Computed values

Formula & Symmetry & Functional & Result \\
\hline
PtIrNi14 & Amm2, No. 38 & r2SCAN & electric field gradient (EFG) Vzz at iridium nuclei -4.75 ×10²¹ V/m²; EFG asymmetry parameter η at the Ir site 0.80; unsigned quadrupole coupling constant (QCC) of Ir 93.7 MHz; max. NQR freq. (Ir) 51.6 MHz; electric field gradient (EFG) Vzz at platinum nuclei -6.80 ×10²¹ V/m²; EFG asymmetry parameter η at the Pt site 0.41 \\
Cu3Pt2Ni3 & Pmmm, No. 47 & r2SCAN & electric field gradient (EFG) Vzz at platinum nuclei -2.24 ×10²¹ V/m²; EFG asymmetry parameter η at the Pt site 0.19 \\
Hg2BaK2Se4 & C2/m, No. 12 & r2SCAN+rVV10 & electric field gradient (EFG) Vzz at mercury nuclei 22.4 ×10²¹ V/m²; EFG asymmetry parameter η at the Hg site 0.83; unsigned quadrupole coupling constant (QCC) of Hg 209 MHz; max. NQR freq. (Hg) 116 MHz \\
IrNa2H5 & Pnma, No. 62 & r2SCAN & electric field gradient (EFG) Vzz at iridium nuclei -29.4 ×10²¹ V/m²; EFG asymmetry parameter η at the Ir site 0.06; unsigned quadrupole coupling constant (QCC) of Ir 581 MHz; max. NQR freq. (Ir) 290 MHz \\
GaCuPt2Y & I-4m2, No. 119 & r2SCAN & electric field gradient (EFG) Vzz at platinum nuclei -28.7 ×10²¹ V/m²; EFG asymmetry parameter η at the Pt site 0.10 \\
IrLaSi3 & I4mm, No. 107 & r2SCAN & electric field gradient (EFG) Vzz at iridium nuclei -10.8 ×10²¹ V/m²; EFG asymmetry parameter η at the Ir site 0.00 \\
Re2RbCsO8 & R-3m, No. 166 & r2SCAN & electric field gradient (EFG) Vzz at rhenium nuclei -0.087 ×10²¹ V/m²; EFG asymmetry parameter η at the Re site 0.00; unsigned quadrupole coupling constant (QCC) of Re 4.06 MHz; max. NQR freq. (Re) 1.22 MHz \\
Ca8IrBi2 & C2/m & r2SCAN & electric field gradient (EFG) Vzz at iridium nuclei -4.36 ×10²¹ V/m²; EFG asymmetry parameter η at the Ir site 0.29; unsigned quadrupole coupling constant (QCC) of Ir 86.0 MHz; max. NQR freq. (Ir) 43.6 MHz \\
CdHgTeS & R3m, No. 160 & r2SCAN+rVV10 & electric field gradient (EFG) Vzz at mercury nuclei -3.08 ×10²¹ V/m²; EFG asymmetry parameter η at the Hg site 0.00; unsigned quadrupole coupling constant (QCC) of Hg 28.8 MHz; max. NQR freq. (Hg) 14.4 MHz \\
InPt4Ho & F-43m, No. 216 & r2SCAN & electric field gradient (EFG) Vzz at platinum nuclei -31.3 ×10²¹ V/m²; EFG asymmetry parameter η at the Pt site 0.00 \\
Al3CuIr2Zr2Hf & Amm2, No. 38 & r2SCAN & electric field gradient (EFG) Vzz at hafnium nuclei 21.0 ×10²¹ V/m²; EFG asymmetry parameter η at the Hf site 0.18; unsigned quadrupole coupling constant (QCC) of Hf 1713 MHz; max. NQR freq. (Hf) 366 MHz \\
Rb2HgHCl5 & Cmc21 & r2SCAN+rVV10 & electric field gradient (EFG) Vzz at mercury nuclei -37.1 ×10²¹ V/m²; EFG asymmetry parameter η at the Hg site 0.27; unsigned quadrupole coupling constant (QCC) of Hg 347 MHz; max. NQR freq. (Hg) 176 MHz \\
Pt3Ir3Hf2 & Pmmm, No. 47 & r2SCAN & electric field gradient (EFG) Vzz at hafnium nuclei 2.63 ×10²¹ V/m²; unsigned quadrupole coupling constant (QCC) of Hf 214 MHz; max. NQR freq. (Hf) 42.2 MHz \\
HgRbSbCl6 & P312, No. 149 & r2SCAN+rVV10 & electric field gradient (EFG) Vzz at mercury nuclei 0.53 ×10²¹ V/m²; EFG asymmetry parameter η at the Hg site 0.00 \\
IrNiPu & Imma, No. 74 & r2SCAN & electric field gradient (EFG) Vzz at iridium nuclei -25.2 ×10²¹ V/m²; EFG asymmetry parameter η at the Ir site 0.33 \\
Sr2AuIn & P21/m & r2SCAN & electric field gradient (EFG) Vzz at gold nuclei 20.0 ×10²¹ V/m²; EFG asymmetry parameter η at the Au site 0.72; unsigned quadrupole coupling constant (QCC) of Au 265 MHz; max. NQR freq. (Au) 143 MHz \\